Calculated properties

Compound, Symmetry, Method, Magnetization M [μ_B/atom]
HfTiVMoO8, P2, GGA-PBE, 0.23